Simulation summary

| compound | case | method | remark | dE_f/dε_∥ ((001) biaxial strain, tension positive, charge state +1, EF = E_VBM) [meV/%] | slope of defect formation energy vs. tensile strain, uniaxial stress along [100], charge +1, Fermi level at the valence band edge [meV/%] |
|---|---|---|---|---|---|
| alpha-Al2O3 | mercury-on-aluminum substitution (Hg_{Al}), in its lowest form at each charge | r2SCAN meta-GGA | the supercell may bias an open shell's anisotropy; not checked against measurements | -249 | -88 |